Simulation summary

formula, system, functional, remark, IAO partial charge on C in the ground state [e]
SiO2/4H-SiC structure with polar interfaces, C atom (bonded to 1 N at 1.58 Å and 3 Si at 1.90 to 2.04 Å; bonded to the added N; 1.3 Å into the 4H-SiC from the interface at the Si face (0001) of 4H-SiC) at a Si dangling bond (backed by three C) with N in place of the Si (charge 0; 1.1 Å into the 4H-SiC from the interface at the Si face (0001) of 4H-SiC) in a stack, HSE06, one small model of the interface, -0.62